DFT results

r2SCAN+rVV10 run on (NH4)2Cu2P6O18·8H2O (No. 2) finished: B0 = 37 GPa
r2SCAN+rVV10 run on C16H15AgN4O3S (No. 2) finished: B0 = 12 GPa
r²SCAN run on lanthanum gold silicide (La2AuSi2) (No. 12) finished: B0 = 77 GPa
r²SCAN run on Ti4GaC3 MAX phase finished: B0 = 187 GPa
r²SCAN run on Ti3PdAl2 (Cmmm) finished: B0 = 129 GPa
r²SCAN run on Zr3NiIr2GaAl2 (Amm2) finished: B0 = 168 GPa
r2SCAN+rVV10 run on La6SiSb2S3 (No. 12) finished: B0 = 68 GPa
r2SCAN+rVV10 run on barium magnesium sulfide (Ba2MgS3) (No. 62) finished: B0 = 47 GPa